First-principles data

With DFT-PBE, we obtain for Br3 Co1 Cs1 in P6_3/mmc a crystal density of 4.37 g/cc, a decomposition energy (negative if stable) of 24 meV/atom and a cohesive energy of 2.92 eV per atom.